Task: estimate the r²SCAN+rVV10 result for a free-standing (100) film of 8 cation layers cut from tetragonal (P42/nmc) Hf0.5Zr0.5O2 (indexed on a 3.6 × 3.6 × 5.2 Å cell, Hf and Zr in alternate planes, with 1 H2O taken up on each face per 37 Å² cell) (remark: not checked against measurements; it may have no barrier to the lower form; only metastable).
Answer: in-plane surface stress τ in the direction of the 5.18 Å cell vector (positive in tension) -1.46 N/m, τ_⊥ (surface stress normal to the 5.18 Å cell edge, tension positive) 1.76 N/m and absolute value of the shear surface stress τ_xy with x parallel to the 5.18 Å lattice vector 0.86 N/m

Task: estimate the r²SCAN+rVV10 result for a vacuum-separated HfO2 (-101) slab containing 8 cation layers and constructed from the monoclinic structure (space group P21/c) (H2O coverage of 3 per 35 Å² on each side) (remark: not checked against measurements).
Answer: in-plane surface stress τ in the direction of the 5.18 Å cell vector (positive in tension) 1.52 N/m, τ_⊥ (surface stress normal to the 5.18 Å cell edge, tension positive) -0.77 N/m and absolute value of the shear surface stress τ_xy with x parallel to the 5.18 Å lattice vector 0.01 N/m